First-principles data

- α-cristobalite SiO2(101) with 4.9 single silanols per nm², N atom (in Cl3H3MoN2; bonded to 2 H and N; donating an H bond to O) of the adsorbed product of the step O-MoCl4* + N2H4 → O-MoCl3(NHNH2)* + HCl (earlier: MoCl5 binds at O-H and loses Cl as HCl), coverage 0.61 per nm²: HSE06 ΔSCF on r²SCAN+rVV10 geometries (remark: its lab check passed, but had no case like this; the product may have lower forms) N 1s BE (vs. E_vac of the adsorbate-free surface, one-point calibration to experiment) 405.97 eV
- β-Si3N4(0001) surface with 6.0 NH2 and 6.0 NH groups per nm², surface N atom (bonded to 2 H and Si, and to B of the adsorbate; donating an H bond to N; level with the adsorbate-free surface's top heavy atom) beside intact adsorbed BH3, at a coverage of 0.67/nm²: r²SCAN ΔSCF on r²SCAN+rVV10 geometries (remark: its lab check passed, but had no case like this) N 1s BE (vs. E_vac of the adsorbate-free surface, one-point calibration to experiment) 403.33 eV, N 1s binding energy shift relative to the substrate peak 2.91 eV, initial-state contribution to the N 1s core-level shift relative to the substrate peak 2.00 eV, N 1s core-level shift from the substrate line (final-state part only) 0.91 eV